## Ca$_{2}$PtGeP$_{4}$ [P1]
r²SCAN results
ΔH$_{f}$: -0.75 eV atom⁻¹

## CaGeO$_{3}$ [C2/c]
r²SCAN results
ΔH$_{f}$: -2.52 eV atom⁻¹
observed: CaGeO3 (triclinic, P-1): formation enthalpy -1285.3 kJ/mol (298 K)

## Ga$_{2}$Nb$_{3}$S$_{6}$ [R32]
r2SCAN+rVV10 results
ΔH$_{f}$: -1.05 eV atom⁻¹

## SbS2 [C2/m], no spin
r2SCAN+rVV10 results
ΔH$_{f}$: -0.16 eV atom⁻¹

## Nb$_{2}$Mn$_{3}$Sn [P6$_{3}$/mmc]
GGA-PBEsol results
ΔH$_{f}$: -0.04 eV atom⁻¹

## CaCoTeO$_{5}$ [C2/c]
r2SCAN+U results
ΔH$_{f}$: -1.87 eV atom⁻¹

## NiCoO3 [R-3]
r2SCAN+U+rVV10 results
ΔH$_{f}$: -1.04 eV atom⁻¹

## SnSF$_{2}$ [P2$_{1}$/m]
r2SCAN+rVV10 results
ΔH$_{f}$: -1.79 eV atom⁻¹